formula & symmetry & theory & theoretical band gap [eV] \\
\hline
BaNi$_{2}$Si & No. 59 & r2SCAN & 0.00 \\
Ba$_2$Sn$_2$Se$_3$S & Pm, monoclinic & r2SCAN+rVV10 & 0.96 \\
LiAl$_{2}$ & No. 139 & r2SCAN & 0.00 \\
Ba$_{2}$B$_{3}$S$_{6}$Br & No. 155 & HSE06 & 3.99 \\
ordered Zn$_{2}$Ga$_{0.5}$Al$_{0.5}$ & No. 194 & PBEsol & 0.00 \\
LiMg$_{2}$AlTe$_{4}$ & No. 82 & DD-r2SCANH with spin-orbit coupling & 3.46 \\
MgB$_{2}$O$_{4}$ & No. 14 & HSE06 & 8.10 \\
Cs2NaAsF6 & Fm-3m & G0W0 with spin-orbit coupling & 7.75 \\